Computed values

* AlN(0001) surface with 3/4 of the topmost Al atoms terminated by OH and the remaining 1/4 by H2O, Al atom (bonded to 3 Cl, and to 3 O of the surface) of intact adsorbed AlCl3, surface concentration Γ = 1.00 nm⁻²: r²SCAN ΔSCF on r²SCAN+rVV10 geometries (remark: not checked against measurements; the slab has an unscreened polarization field; the surface is metastable, as it has a lower form; a bond of the surface opens) Al 2p3/2 XPS peak shift in binding energy, referenced to Al with 3 bonded Cl neighbours in AlCl3 vapour -3.30 eV, initial-state term of ΔEB(Al 2p3/2) relative to Al attached to 3 Cl in AlCl3 gas -2.09 eV, Al 2p3/2 core-level shift minus its initial-state part, relative to Al bonded to 3 Cl in gas-phase AlCl3 -1.21 eV